First-principles data

Compound & Space group & Functional & Result & observed \\
\hline
Ag2AlSbTe4 & I-4 & r2SCAN and r2SCAN+rVV10 & high-frequency dielectric constant 10.9; vibrational part of the static dielectric constant 9.93; refractive index 3.31; birefringence δ 0.042; R (below Eg) 0.287; αel 49.0 Å³ per formula unit & - \\
Ba2S3 & I4_1md & r2SCAN and r2SCAN+rVV10 & high-frequency dielectric constant 4.90; vibrational part of the static dielectric constant 7.92; refractive index 2.21; birefringence δ 0.058; R (below Eg) 0.142; αel 19.2 Å³ per formula unit & - \\
ZnIr2S4 & Fd-3m & HSE06 hybrid DFT & high-frequency dielectric constant 8.89; refractive index 2.98; birefringence δ 0.000; R (below Eg) 0.248; αel 21.6 Å³ per formula unit & - \\
B1 rubidium bromide & - & HSE06 hybrid DFT & high-frequency dielectric constant 2.42; refractive index 1.56; birefringence δ 0.000; R (below Eg) 0.047; αel 6.17 Å³ per formula unit & electronic permittivity = 2.34 (298 K), refractive index = 1.53 (wavelength 1-8 um) \\
RhNbO4 & I41md & HSE06 hybrid DFT & high-frequency dielectric constant 6.71; refractive index 2.59; birefringence δ 0.132; R (below Eg) 0.196; αel 10.5 Å³ per formula unit & - \\
LuOI & P4/nmm & HSE06 hybrid DFT & high-frequency dielectric constant 4.47; refractive index 2.11; birefringence δ 0.183; R (below Eg) 0.128; αel 8.66 Å³ per formula unit & - \\
ZnScInSe3 & Cmcm & HSE06 hybrid DFT & high-frequency dielectric constant 8.59; refractive index 2.93; birefringence δ 0.020; R (below Eg) 0.241; αel 24.7 Å³ per formula unit & - \\
Ba12Cl5F19 & P-62m & HSE06 hybrid DFT & high-frequency dielectric constant 2.54; refractive index 1.59; birefringence δ 0.009; R (below Eg) 0.052; αel 59.3 Å³ per formula unit & - \\
MnGaF5 & C2/c & HSE06 hybrid DFT & high-frequency dielectric constant 2.17; refractive index 1.47; birefringence δ 0.012; R (below Eg) 0.036; αel 5.97 Å³ per formula unit & - \\
Ba2LaAuO6 & Fm-3m & HSE06 hybrid DFT & high-frequency dielectric constant 5.16; refractive index 2.27; birefringence δ 0.000; R (below Eg) 0.151; αel 22.1 Å³ per formula unit & - \\
U2O(PO4)2 (uranium(IV) oxide phosphate) & Cmce & HSE06 hybrid DFT & high-frequency dielectric constant 3.04; refractive index 1.74; birefringence δ 0.099; R (below Eg) 0.073; αel 19.8 Å³ per formula unit & - \\
Y2Mo2O7 & I4_1/a & HSE06 hybrid DFT & high-frequency dielectric constant 5.74; refractive index 2.40; birefringence δ 0.008; R (below Eg) 0.169; αel 20.0 Å³ per formula unit & - \\